First-principles data

Compound & Symmetry & Functional & Result \\
\hline
Mg3MnPd12 & P4/mmm & DFT (r2SCAN) & mean Bader basin volume V_Bader of Mg 5.3 Å^3; mean Bader basin volume V_Bader of Mn 10.8 Å^3; mean Bader basin volume V_Bader of Pd 17.9 Å^3 \\
Co6Si4Y & P-6m2 & DFT (r2SCAN) & mean Bader basin volume V_Bader of Y 13.4 Å^3; mean Bader basin volume V_Bader of Co 12.0 Å^3; mean Bader basin volume V_Bader of Si 11.9 Å^3 \\
Sr2ZrIrO6 & P21/c & DFT (r2SCAN) & mean Bader basin volume V_Bader of Sr 16.1 Å^3; mean Bader basin volume V_Bader of Zr 9.8 Å^3; mean Bader basin volume V_Bader of Ir 11.8 Å^3; mean Bader basin volume V_Bader of O 12.8 Å^3 \\
MnSiTi & Pnma & DFT (r2SCAN) & mean Bader basin volume V_Bader of Ti 10.6 Å^3; mean Bader basin volume V_Bader of Mn 13.2 Å^3; mean Bader basin volume V_Bader of Si 18.7 Å^3 \\
AgCl6Cs2Lu & Fm-3m & r2SCAN+rVV10 & mean Bader basin volume V_Bader of Cs 37.6 Å^3; mean Bader basin volume V_Bader of Ag 18.5 Å^3; mean Bader basin volume V_Bader of Lu 13.0 Å^3; mean Bader basin volume V_Bader of Cl 30.9 Å^3 \\
Y5RhAg4 & P4/mmm & DFT (r2SCAN) & mean Bader basin volume V_Bader of Y 16.6 Å^3; mean Bader basin volume V_Bader of Rh 28.3 Å^3; mean Bader basin volume V_Bader of Ag 29.6 Å^3 \\
PdSe5Y7 & Cmcm & r2SCAN+rVV10 & mean Bader basin volume V_Bader of Y 17.8 Å^3; mean Bader basin volume V_Bader of Pd 40.4 Å^3; mean Bader basin volume V_Bader of Se 31.0 Å^3 \\
C2H4NaO6P & P2/c & r2SCAN+rVV10 & mean Bader basin volume V_Bader of Na 8.6 Å^3; mean Bader basin volume V_Bader of H 3.5 Å^3; mean Bader basin volume V_Bader of C 5.9 Å^3; mean Bader basin volume V_Bader of P 2.9 Å^3; mean Bader basin volume V_Bader of O 16.3 Å^3 \\
CuFe3O12Sr4 & Im-3m & r2SCAN+U & mean Bader basin volume V_Bader of Sr 15.1 Å^3; mean Bader basin volume V_Bader of Cu 7.6 Å^3; mean Bader basin volume V_Bader of Fe 6.5 Å^3; mean Bader basin volume V_Bader of O 11.7 Å^3 \\
La4MgPd15 & P4/mmm & DFT (r2SCAN) & mean Bader basin volume V_Bader of La 18.0 Å^3; mean Bader basin volume V_Bader of Mg 5.6 Å^3; mean Bader basin volume V_Bader of Pd 18.7 Å^3 \\
At4InTl3 & I4/mmm & r2SCAN+rVV10 & mean Bader basin volume V_Bader of Tl 34.0 Å^3; mean Bader basin volume V_Bader of In 33.2 Å^3; mean Bader basin volume V_Bader of At 53.3 Å^3 \\
La2Ni4PdAs3 & P-4m2 & DFT (r2SCAN) & mean Bader basin volume V_Bader of La 20.2 Å^3; mean Bader basin volume V_Bader of Ni 13.3 Å^3; mean Bader basin volume V_Bader of Pd 17.9 Å^3; mean Bader basin volume V_Bader of As 19.4 Å^3 \\
PuNi3-type Ir3Y & - & DFT (r2SCAN) & mean Bader basin volume V_Bader of Y 14.1 Å^3; mean Bader basin volume V_Bader of Ir 18.7 Å^3 \\
Ba3LiO9Ru2 & Cmcm & DFT (r2SCAN) & mean Bader basin volume V_Bader of Li 3.0 Å^3; mean Bader basin volume V_Bader of Ba 22.1 Å^3; mean Bader basin volume V_Bader of Ru 9.4 Å^3; mean Bader basin volume V_Bader of O 13.0 Å^3 \\
C18H30CoN8O10 & P-1 & r2SCAN+rVV10 & mean Bader basin volume V_Bader of Co 9.3 Å^3; mean Bader basin volume V_Bader of C 8.6 Å^3; mean Bader basin volume V_Bader of O 16.5 Å^3; mean Bader basin volume V_Bader of N 14.4 Å^3; mean Bader basin volume V_Bader of H 4.2 Å^3 \\
BaMgSnTe3 & P21/m & r2SCAN+rVV10 & mean Bader basin volume V_Bader of Ba 29.6 Å^3; mean Bader basin volume V_Bader of Mg 7.4 Å^3; mean Bader basin volume V_Bader of Sn 26.8 Å^3; mean Bader basin volume V_Bader of Te 50.2 Å^3 \\
La3Ga3Si2 & Cmcm & DFT (r2SCAN) & mean Bader basin volume V_Bader of La 24.5 Å^3; mean Bader basin volume V_Bader of Ga 23.5 Å^3; mean Bader basin volume V_Bader of Si 24.7 Å^3 \\
CH6CaN2O10Re2 & P-1 & r2SCAN+rVV10 & mean Bader basin volume V_Bader of Ca 11.6 Å^3; mean Bader basin volume V_Bader of Re 11.5 Å^3; mean Bader basin volume V_Bader of C 3.6 Å^3; mean Bader basin volume V_Bader of O 16.8 Å^3; mean Bader basin volume V_Bader of N 15.8 Å^3; mean Bader basin volume V_Bader of H 2.7 Å^3 \\
NiScSi3 & Cmmm & DFT (r2SCAN) & mean Bader basin volume V_Bader of Sc 11.0 Å^3; mean Bader basin volume V_Bader of Ni 15.2 Å^3; mean Bader basin volume V_Bader of Si 16.4 Å^3 \\
InNScTi2 & P4/mmm & DFT (r2SCAN) & mean Bader basin volume V_Bader of Sc 10.9 Å^3; mean Bader basin volume V_Bader of Ti 12.3 Å^3; mean Bader basin volume V_Bader of In 30.0 Å^3; mean Bader basin volume V_Bader of N 13.0 Å^3 \\
As2NbV & Pnma & DFT (r2SCAN) & mean Bader basin volume V_Bader of Nb 14.6 Å^3; mean Bader basin volume V_Bader of V 11.2 Å^3; mean Bader basin volume V_Bader of As 20.4 Å^3 \\
F5NaU & P21/c & r2SCAN+U & mean Bader basin volume V_Bader of Na 8.7 Å^3; mean Bader basin volume V_Bader of U 18.0 Å^3; mean Bader basin volume V_Bader of F 18.7 Å^3 \\
FeMoNiRh & I-4m2 & DFT (r2SCAN) & mean Bader basin volume V_Bader of Mo 13.5 Å^3; mean Bader basin volume V_Bader of Fe 10.7 Å^3; mean Bader basin volume V_Bader of Ni 11.6 Å^3; mean Bader basin volume V_Bader of Rh 15.7 Å^3 \\
Mg4P6Rh7 & Im-3m & DFT (r2SCAN) & mean Bader basin volume V_Bader of Mg 5.4 Å^3; mean Bader basin volume V_Bader of Rh 16.9 Å^3; mean Bader basin volume V_Bader of P 17.0 Å^3 \\